Calculated properties

Q: What does r2SCAN+U give for Cu₂O₁₁Ta₄ (space group No. 15)?
A: The bulk modulus K is 197 GPa.

Q: What does DFT-r2SCAN give for AlCoTa₂W₆ (space group No. 51)?
A: The largest site-resolved magnetic moment is 1.06 Bohr magnetons, the saturation magnetization is 0.00 T, the absolute spin polarisation at the Fermi level is 0.00 % and the E(lowest non-FM order) − E(FM) is -36 meV per magnetic atom.

Q: What does r2SCAN+rVV10 give for the (13-3) surface of HgBe2Te3 (space group Cc)?
A: The surface energy σ is 0.4 J m⁻².

Task: estimate the DFT-r2SCAN result for Ga₂KMo₆N₉ (space group No. 188).
Answer: shear elastic modulus 108 GPa and E-modulus 269 GPa

Q: What does r2SCAN+rVV10 give for the (133) facet of Ga₃SeTe₂ (space group No. 8) (remark: may be polar)?
A: The surface energy σ is 0.5 J m⁻².

Q: What does DFT-r2SCAN give for B₂CsIr₂ (space group No. 139)?
A: The net magnetic moment μ is 0.0 μB/atom.

Task: estimate the r2SCAN+rVV10 result for Be₃H₄Te₅Zn₄ (space group No. 81).
Answer: formation energy from the elements -0.3 eV atom⁻¹

Task: estimate the DFT-r2SCAN result for Er₂MgNi₂ (space group No. 148).
Answer: volume per atom 20 Å3/atom

Q: What does DFT-r2SCAN give for Ti22N29 (space group C2/m)?
A: The formation energy from the elements is -1.6 eV atom⁻¹.

Task: estimate the DFT-r2SCAN result for the (101) surface of Zn7Be24GeTe32 (space group P-42m).
Answer: surface energy σ 0.3 J m⁻²

Task: estimate the r2SCAN+rVV10 result for F₄PbSr (space group No. 123).
Answer: net magnetic moment μ 0.0 μB/atom

Q: What does r2SCAN+rVV10, without spin-orbit coupling, averaged at 300 K, over all directions give for Ag₂BeS₂Se₂Si (space group No. 7)?
A: The average hole effective mass is 0.79 m_0.

Q: What does DFT-r2SCAN give for GePdS (space group No. 29)?
A: The ρ is 6.77 g/cm³, the signed distance to the hull of all other phases (positive above) is -29 meV/atom and the cohesion energy is 4.14 eV atom⁻¹.

Task: estimate the r2SCAN+rVV10 result for Al₆GaSb₇ (space group No. 119).
Answer: shear elastic modulus 33 GPa and E-modulus 82 GPa

Q: What does DFT-r2SCAN give for the (112) surface of NbGa3 (space group I4/mmm)?
A: The energy of hydrogen adsorption with the regularized-restored SCAN (r²SCAN) functional is -0.30 eV.

Task: estimate the DD-RSH-CAM with spin-orbit coupling result for GeHfK₂O₅ (space group No. 63).
Answer: computed Eg 7.4 eV

Q: What does DFT-r2SCAN give for HoLaO₄SiTe (space group No. 57)?
A: The ρ is 6.86 g/cm³ and the signed distance to the hull of all other phases (positive above) is 53 meV/atom.

Task: estimate the DFT-PBEsol result for Ca8GaGe3 (space group Pm-3m).
Answer: bulk modulus K 35 GPa

Q: What does r2SCAN+rVV10 give for CdI2-type PdTe₂?
A: The shear elastic modulus is 27 GPa and the E-modulus is 70 GPa.

Q: What does DFT-r2SCAN give for Cu3MoAsSe3 (space group I-43m)?
A: The volume per atom is 22 Å3/atom.

Q: What does r2SCAN+U give for Ge₂MoO₆ (space group No. 14)?
A: The formation energy from the elements is -1.9 eV atom⁻¹.

Task: estimate the DFT-r2SCAN result for the (0001) facet of BaNa₂Te₂ (space group No. 164).
Answer: valence band maximum below the vacuum level 4.1 eV

Task: estimate the DFT-r2SCAN result for Bi₂Ca₃Fe₂O₉ (space group No. 36).
Answer: relative area of the most exposed facet family in the Wulff construction 89 %

Q: What does DFT-r2SCAN give for a neutral Ni vacancy in FeNiSb6 (space group Pn-3) (Ni-rich)?
A: The defect formation energy is 2.6 eV.